First-principles data

At the HSE06 ΔSCF on r2SCAN+rVV10 geometries level, a C atom (in C2H3O2; bonded to 3 H and C) of reacted acetic acid (split into C2H3O2 (on Ga) and H (on O)) on bare β-Ga2O3(010) (coverage 0.73 per nm²) (remark: its lab check passed, but had no case like this; the surface is metastable, as it has a lower form; other products may be lower) shows a BE(C 1s) relative to E_vac of the surface prior to adsorption (single-line experimental calibration) of 291.65 eV.
According to PBEsol ΔSCF on r2SCAN+rVV10 geometries, a C atom (bonded to 2 F and C, and to Ti of the surface; one of 2 alike) of intact adsorbed hexafluorobutadiene on clean TiN(100) slab (0.86 nm⁻² coverage) (remark: its lab check passed, but had no case like this; partly dissociated, with a bond stretched by over 18%; at best metastable, as a reacted form is lower) has a C 1s core-electron binding energy (CEBE) from E_F on a scale anchored to one measured line of 287.30 eV.
According to PBEsol ΔSCF on r2SCAN+rVV10 geometries, a surface C atom (bonded to 3 H, and to C of the adsorbate; 0.1 Å above the adsorbate-free surface's top heavy atom) beside reacted CO2 (turned into C2H3O2 (with CH3 from the slab, on Si)) on amorphous SiO₂ with a surface Si-CH₃ density of 4.1 nm⁻² (0.69 nm⁻² coverage) (remark: its lab check passed, but had no case like this; one small patch, and a learned potential made the glass; other products may be lower) has a BE(C 1s) relative to E_vac of the surface prior to adsorption (single-line experimental calibration) of 290.02 eV.
At the RPBE ΔSCF on r2SCAN+rVV10 geometries level, a C atom (in C2H5Zn; bonded to 3 H and C) of the adsorbed product of the step ZnEt2 → ZnEt* + Et* on Ru(0001), with a quarter layer of O in hcp hollows (2×2) (coverage 0.99 per nm²) (remark: its lab check passed, but had no case like this; the product may have lower forms; the hole is probably overscreened in this small cell) shows a C 1s core-electron binding energy (CEBE) from E_F on a scale anchored to one measured line of 284.37 eV.